- monoclinic ordered Sn<sub>0.25</sub>Ge<sub>0.75</sub>Se<sub>2</sub> [C2, #5]: GLLB-SC hole eff. mass (directional harmonic avg.) 0.606 mₑ
- tetragonal YSc<sub>2</sub>ZrSb<sub>2</sub> [I4mm, #107], neutral vacant antimony site (Va<sub>Sb</sub>) (next to 4 Sc, 4 Y and 1 Zr), supercell size: 30 atoms, reference: pure elements: DFT (r2SCAN) formation energy 4.40 eV
- tetragonal ScIrCoB<sub>2</sub> [I-4m2, #119], neutral vacant boron site (Va<sub>B</sub>), 25-site supercell: DFT (r2SCAN) average outward displacement of the defect's nearest neighbors 0.070 Å, maximum atomic displacement in the host lattice 0.294 Å
- tetragonal SrYGa<sub>4</sub> [I-4m2, #119], substitutional barium on the strontium site (Ba<sub>Sr</sub>), sublattice concentration 1/5: DFT (r2SCAN) density of states within about 0.4 eV of the Fermi energy 0.522 states/eV per atom
- rhombohedral CaPS<sub>3</sub> [R-3, #148], 2D form, 4 monolayers: r2SCAN+D3(BJ) hole eff. mass (directional harmonic avg.) 2.231 mₑ
- monoclinic Cs<sub>2</sub>SrZn<sub>2</sub>S<sub>4</sub> [C2/m, #12]: r2SCAN+D3(BJ)-ATM theoretical direct band gap 2.914 eV
- trigonal Pt<sub>4</sub>Cu<sub>3</sub>Al<sub>3</sub> (11-20) [P3m1, #156], t<sub>film</sub> = 6.2 Å: r2SCAN+SOC WF 4.79 eV
- monoclinic Sn<sub>3</sub>S<sub>4</sub>Se<sub>2</sub> [C2/m, #12]: SevenNet-l3i5+D3(BJ) (machine-learned potential) mean atomic volume 23.8 Å3/atom
- triclinic ordered Sn<sub>0.25</sub>Ge<sub>0.5</sub>Si<sub>0.25</sub>Se<sub>0.25</sub>S<sub>1.75</sub> [P1, #1]: hybrid DFT (HSE06) mean bond length at the S site for 2-fold coordination 2.259 Å
- tetragonal LaIrPdAs<sub>2</sub> [P4/nmm, #129], substitutional tin on the arsenic site (Sn<sub>As</sub>) (5-fold site), sublattice concentration 1/16: HISS (remark: doubtful: the differences between the cells may be largely numerical noise or rounding) density of states within about 0.4 eV of the Fermi energy 0.313 states/eV per atom
- monoclinic Ir<sub>2</sub>Co [C2/m, #12]: DFT (LDA) net magnetic moment μ 0.49 μB per atom
- monoclinic Ge<sub>3</sub>As<sub>2</sub>P [C2/m, #12]: r2SCAN+D3(BJ) theoretical E<sub>g</sub> 0.63 eV
- hexagonal magnesium boron nitride (Mg<sub>3</sub>BN<sub>3</sub>) [P6<sub>3</sub>/mmc, #194], substitutional indium on the boron site (In<sub>B</sub>), sublattice concentration 1/8: DD-RSH-CAM theoretical maximum gap around the Fermi energy 3.369 eV, theoretical E<sub>gap</sub> (HOMO-LUMO) 3.369 eV
- monoclinic Pt<sub>5</sub>PdGe<sub>2</sub>Si [Cm, #8], neutral vacant platinum site (Va<sub>Pt</sub>) (site 2 of 3), supercell size: 27 atoms, reference: pure elements: rev-vdW-DF2 (remark: doubtful: it includes the strain energy of another functional's geometry) formation energy 0.54 eV
- Lu5Ir2 [C2/c], (110) surface, 11.6 Å film: DFT (r2SCAN) surface energy per unit area 1.37 J/m2
- monoclinic BaMgN<sub>4</sub> [C2, #5]: DFT (r2SCAN) density of states within about 0.4 eV of the Fermi energy 0.524 states/eV per atom
- ZrSn4S10, Cl substituting for S (site 2 of 5) in a sheet, 1 in 20: optB86b-vdW (remark: doubtful) net spin magnetization integrated over the cell 0.332 μB, maximum spin magnetic moment on a single atom 0.039 μB
- triclinic LaPt<sub>5</sub>Sb [P-1, #2]: DFT (PBEsol) density of states within about 0.4 eV of the Fermi energy 0.533 states/eV per atom
- TiCu2Sb [P4/mmm], As substituting for Sb, 1 in 8: r2SCAN+D3(BJ) density of states within about 0.4 eV of the Fermi energy 0.435 states/eV per atom
- cubic MgCr<sub>2</sub>Te<sub>4</sub> [Fd-3m, #227], neutral vacant chromium site (Va<sub>Cr</sub>), supercell size: 28 atoms, reference: pure elements: MACE-MPA-0 (machine-learned potential) formation energy 1.84 eV
- Ba4CaZn, (101) film, about 8 Å thick (on the ordered crystal's own axes): hybrid DFT (HSE06) theoretical E<sub>g</sub> 0.00 eV
- orthorhombic ordered Rb<sub>0.5</sub>Li<sub>0.5</sub>Br (100) [Immm, #71], t<sub>film</sub> = 6.4 Å: PET-OMAD-S (machine-learned potential) surface energy per unit area 0.25 J/m2
- hexagonal ordered Nb<sub>2</sub>Co<sub>3</sub>Si<sub>0.5</sub>Ge<sub>0.5</sub> [P-6m2, #187]: DFT (r2SCAN) theoretical E<sub>g</sub> 0.00 eV
- trigonal LaAl<sub>2</sub>C<sub>2</sub> [P-3m1, #164]: DFT (PBEsol) (remark: without LO-TO splitting) maximum zone-center phonon frequency (no LO-TO splitting) 581 1/cm